| Formula | Space group | Case | Method | Remark | Result | lab value |
|---|---|---|---|---|---|---|
| Cd5S3Te2 | Imm2 | biaxially strained by +1.5% in the (010) plane | HSE06 hybrid DFT | doubtful: two programs disagree under PBEsol | strain energy per atom 3.209 meV atom⁻¹ | - |
| Zr2Se5S | Pm | - | HSE06+D3(BJ) | - | calculated Eg^dir 1.411 eV | - |
| HfNi2Zn | P4/mmm | - | HSEsol | - | K0 161 GPa | - |
| Al4CO4 | Cmc21 | -0.5% axial strain in the [100] direction | DFT (PBEsol) | - | onset energy of strong light absorption (abs. coeff. 10/μm) 5.066 eV; optical reflectance for 589 nm light 9.895 %; n at 589 nm 1.918; extinction coefficient k at 589 nm 0.000; n at 193 nm 2.367; extinction coefficient k at 193 nm 0.800 | unstrained Al4CO4 (orthorhombic): refractive index 2.01 (at 589 nm, greatest principal value) |
| ScMnCu2 | P4/mmm | - | PBEsol+DMFT | - | largest screened d-shell local moment in the paramagnetic phase 2.629 μ_B; maximum equal-time d-shell moment 2.983 μ_B | - |
| Tl3AsSeS2 | Cm | - | DFT-LDA | - | V/N 25.2 Å^3/atom | - |
| Ag8Li | P-3m1 | on the lattice of Ag8Cu | DFT-LDA | - | density of electronic states g(E) within roughly 0.2 eV on either side of the Fermi level 0.273 states/eV per atom | - |
| CaGeTe2 | Imma | - | DFT (PBEsol) | - | V/N 28.7 Å^3/atom | - |